Computed values

Compound, Space group, Case, Theory, Result
intermetallic ZrTa2, P6_3/mmc, "substitutional tungsten impurity at the tantalum site (6-fold site), site fraction 1/24", PBEsol, electronic DOS in a window of about ±0.4 eV centered on the Fermi energy 1.292 states/eV per atom
intermetallic La2Zn5Al3, C222, "substitutional germanium impurity at the aluminum site (5-fold site), site fraction 1/9", PBEsol, electronic DOS in a window of about ±0.4 eV centered on the Fermi energy 0.416 states/eV per atom
ZrNb3CN3, P3m1, "neutral carbon monovacancy, 32-atom supercell", r2SCAN+D3(BJ), electronic DOS in a window of about ±0.4 eV centered on the Fermi energy 0.358 states/eV per atom
MgMnIn4Se5S3, P1, -, PBEsol, electronic DOS in a window of about ±0.4 eV centered on the Fermi energy 0.138 states/eV per atom; spin polarization around the Fermi energy 59.43 %; highest spin magnetic moment among all atomic sites 4.064 μ_B; ΔH_mix relative to MgMnIn4S8 (R3m) and MgMnIn4Se8 (R3m) 12.04 meV per atom